Calculated properties

optB88-vdW gives La<sub>Sr</sub> in Sr<sub>2</sub>VPO<sub>7</sub> (Cm) (1/6 substitution) a net spin magnetisation per cell of 1 μB and a largest local magnetic moment (spin contribution) of 0.474 μB.

DFT-r2SCAN predicts that neutral v<sub>Ir</sub> (site 6 of 8) in TaVIr<sub>2</sub>Ge<sub>2</sub> (Pm) (48-atom host supercell) has a net spin magnetisation per cell of 1 μB and a largest local magnetic moment (spin contribution) of 1.416 μB.

HISS gives Ag<sub>Cu</sub> in CuTi<sub>2</sub>Te<sub>4</sub> (I4<sub>1</sub>/amd) (1/4 substitution) (remark: doubtful: the cells may be in different spin or electronic states, so their differences needn't come from the stated change) a net spin magnetisation per cell of 4.773 μB and a largest local magnetic moment (spin contribution) of 0.972 μB.

DFT-PBEsol predicts that a neutral In vacancy in Sc2InAlN4 (P4/mmm) (32-atom cell) (remark: doubtful) has a net spin magnetisation per cell of 0.328 μB and a largest local magnetic moment (spin contribution) of 0.046 μB.

DFT-PBEsol gives neutral V<sub>Ga</sub> in AgGaSe<sub>2</sub>O<sub>8</sub> (C2/m) (48-atom host supercell) a net spin magnetisation per cell of 3 μB and a largest local magnetic moment (spin contribution) of 0.391 μB.

DFT-PBEsol gives Cl<sub>Fe</sub> (site 2 of 2) in β-iron disilicide (1/16 substitution) a net spin magnetisation per cell of 0.932 μB and a largest local magnetic moment (spin contribution) of 0.197 μB.

DFT-PBEsol predicts that Sb<sub>S</sub> (5-fold site) in SrSnS<sub>3</sub> (Cmcm) (1/18 substitution) (remark: doubtful: it relaxed to a cell whose proportions differ from the given one's by over 8%) has a net spin magnetisation per cell of 0.662 μB and a largest local magnetic moment (spin contribution) of 0.182 μB.

DFT (LDA) gives Cr<sub>Nb</sub> in Nb<sub>3</sub>Al<sub>2</sub>C (P4<sub>1</sub>32) (8.33% Cr doping) (remark: doubtful: the moment doesn't fit the electron count, so bands are partly filled on this k-mesh) a net spin magnetisation per cell of 0.887 μB and a largest local magnetic moment (spin contribution) of 0.884 μB.